Q: What does MACE-MPA-0 (machine-learned potential) give for Ba$_{2}$Mg$_{3}$CdSb$_{4}$ [C222]?
A: The bulk elastic modulus is 28 GPa.

Q: What does LDA give for Sn$_{3}$Se$_{4}$Te$_{2}$ [P3m1] (at 1 gigapascals) (remark: doubtful: it relaxed to a cell whose proportions differ from the given one's by over 8%)?
A: The calculated energy band gap is 0.00 eV.